First-principles data

formula, space group, method, rms displacement along one axis at 298 K (Ba) [Å], rms displacement along one axis at 298 K (Mg) [Å], rms displacement along one axis at 298 K (Sn) [Å]
BaMgSn, Pnma, DFT (r2SCAN), 0.117, 0.123, 0.104